First-principles data

Formula & Symmetry & System & Theory & Remark & Formation energy [eV per atom] & measured \\
\hline
orthorhombic TiNbO4 & #65 & - & PBE & doubtful: it includes the strain energy of another functional's geometry & -2.75 & - \\
beta-InSe & #194 & 2D sheet, 1L nanosheet & r2SCAN+D3(BJ) & doubtful: it includes the strain energy of another functional's geometry & -0.61 & - \\
tetragonal LaRhGe3 & #107 & - & LDA & doubtful: it includes the strain energy of another functional's geometry & -0.81 & - \\
chalcopyrite CdSnAs2 & #122 & - & PET-OMat-S (machine-learned potential) & - & -0.12 & formation enthalpy -60.7 kJ/mol, or -0.157 eV/atom \\